Computed values

clean Si(111)-2×2 with adatoms, band of the Si-Si stretch of SiH2 bonded to two Si (mixed with the Si-Si stretch of SiH3 bonded to Si; motion of the slab's own bonds; one mode per cell) at the reacting site after the step Si2H6(g) → Si2H5* + H* (at an adatom and the nearest rest atom (bare Si and bare Si)), computational cell 1.5 nm² in area; GGA-PBEsol (remark: the product may have lower forms); harmonic wavenumber: 457 cm-1
α-cristobalite SiO2(101) surface with 4.9 single silanol groups per nm², band of the antisymmetric N-C stretch of CH3 bonded to N (mixed with the rock of CH3 bonded to N; bend of OH bonded to Si; the lower in wavenumber of 2 such; one mode per cell) at the reacting site after the step O-H* + HfCp(NMe2)3 → O-Hf(C5H5)(NMe2)2* + HNMe2, computational cell 1.6 nm² in area; GGA-PBEsol (remark: such values missed their lab check in r2SCAN+rVV10; the product may have lower forms); harmonic wavenumber: 1130 cm-1